DFT results

Compound & Symmetry & System & Functional & Remark & Result \\
\hline
monoclinic AlC$_{5}$Si$_{2}$Ta$_{3}$ & Cm & - & DFT-PBEsol & - & DOS within ~0.4 eV of E$_{F}$ 0.176 states/eV per atom \\
rock-salt silver(I) chloride & - & (0 0 1) surface, 16.3 Å film & DFT-PBEsol & - & specific surface energy 0.20 J/m^2 \\
rhombohedral GeS$_{2}$Sb$_{2}$Te$_{2}$ & R3m & atomically thin sheet, 2 layers & rev-vdW-DF2 & - & nearest-neighbor distance averaged over all atoms 2.830 Å; distance between the outermost atomic planes 23.36 Å; average interlayer distance d 13.22 Å \\
Ge2SeS & - & sheet & MACE-MPA-0 (machine-learned potential) & - & highest zone-center phonon frequency of the computed cell 276.0 cm⁻¹; mixing energy relative to isostructural GeSe and GeS sheets 1.840 meV/atom \\
SrCaPbTiO6 & I-4 & - & DFT-PBEsol & - & average electron effective mass 0.42 m_e \\
rhombohedral ordered In$_{0.5}$Al$_{0.5}$P$_{0.5}$As$_{0.5}$ & R3m & (11$\bar{2}$0) surface, 4.1 Å film & HSE06@PBE & - & E$_{vac}$ − E$_{CBM}$ 3.38 eV \\
TaWMoP3 & P3m1 & (11-20) surface, 4.8 Å film & DFT-PBEsol & - & nearest-neighbor distance averaged over all atoms 2.419 Å; film thickness t from the outermost nuclear positions 3.725 Å; shortest interatomic distance 2.331 Å \\
rutile SnO2 & P42/mnm & (001) surface, 8.0 Å film & rigid-ion Morse (force field) & - & specific surface energy 2.57 J/m^2 \\
Mn2ZnAl & P4/mmm & (110) surface, 5.8 Å film & PET-OMat-S (machine-learned potential) & - & specific surface energy 1.67 J/m^2 \\
Ag2O & Cmme & Mg substituting for Ag (site 1 of 2), under +1.6% of biaxial strain in the (110) plane, 1 in 16 & DFT-PBEsol & - & substitution energy E$_{sub}$ -2.85 eV \\
CdHg3Te4 & Pm-3m & - & PET-OMat-S (machine-learned potential) & - & volume per atom 29.0 Å^3/atom \\
hexagonal Be$_{3}$Ga & P$\bar{6}$m2 & - & DFT (LDA) & doubtful & DOS within ~0.4 eV of E$_{F}$ 0.214 states/eV per atom \\
Mo3 Re1 S8 & Imm2 & - & PBE+D3(BJ) & - & lattice parameter along the a axis 3.133 Å; length of lattice vector b 24.13 Å; lattice parameter c 5.454 Å \\
orthorhombic Ca$_{2}$F$_{6}$Sr & Immm & (1 1 0) surface, 6.5 Å film & DFT-PBE & - & nearest-neighbor distance averaged over all atoms 2.379 Å; film thickness t from the outermost nuclear positions 4.843 Å; shortest interatomic distance 2.332 Å \\
tetragonal CaCuF$_{4}$ & I4/mcm & sulfur dopant on a fluorine site, 1 in 16 & DFT-PBE & - & M$_{tot}$ per cell 3 μ_B; maximum spin magnetic moment on a single atom 0.703 μ_B \\
trigonal ordered In$_{0.25}$Ga$_{0.75}$Te$_{0.25}$Se$_{0.75}$ & P3m1 & neutral missing gallium atom (next to 1 Ga and 3 Se), under -0.75% of biaxial strain in the (0001) plane (on the ordered crystal's own axes), 32-atom cell & DFT-PBE & doubtful & M$_{tot}$ per cell 0.333 μ_B; maximum spin magnetic moment on a single atom 0.056 μ_B \\